Computed values

According to r2SCAN, hcp Ru (10-12)[1-210] symmetric tilt grain boundary containing Ni (X_Ru substitutional at the GB, distance to GB plane 1.3 Å, one X atom per 0.69 nm²) (remark: this method missed its lab check) has an energy of the segregated solute minus that of the solute on a substitutional site in bulk Ru of -0.16 eV.